Q: What does HSE06 give for Al-site Co in corundum (aluminum(III) oxide) (charge -1, spin 3/2, about C3 symmetry, nucleus: O with 3 Al at 1.81 to 1.92 Å and 1 Co at 1.97 Å, 1.97 Å from the atom with the most spin, mean of 3 alike)?
A: The isotropic hyperfine interaction with the oxygen-17 nucleus is -13.3 MHz, the anisotropic ¹⁷O hyperfine coupling constant b (A∥ = a + 2b) is -2.93 MHz, the eQV_zz/h at the ¹⁷O nucleus is 2.07 MHz, the electric field gradient asymmetry parameter is 0.61, the Voronoi spin population of the atom is 0.047 electrons and the net s-electron spin within the atom's projector augmented-wave sphere is 0.005 electrons.

Task: estimate the r2SCAN on HSE06 geometries result for C on O's site next to Sc on Hf's site in monoclinic HfO2 (space group P21/c) (charge +1, spin 1, on the O site with 3 Hf at a mean 2.08 Å, about C1 symmetry, nucleus: O with 4 Hf at 2.11 to 2.26 Å, 2.56 Å from the atom with the most spin) (remark: the ground state is unsure; in a test radical the isotropic part was over 25% off the all-electron value).
Answer: isotropic hyperfine interaction with the oxygen-17 nucleus -8.64 MHz and anisotropic ¹⁷O hyperfine coupling constant b (A∥ = a + 2b) -2.34 MHz